intermetallic MgY2Cu2 (P4/mbm), neutral Mg on the Y site, vs. pure elements, 30 atoms/cell; PET-OMat-S (machine-learned potential); formation energy 0.51 eV
titanium selenide (TiSe2) (R-3m), 2D slab, layer count 3; r²SCAN; density of states within about 0.2 eV of the Fermi level 0.227 states/eV per atom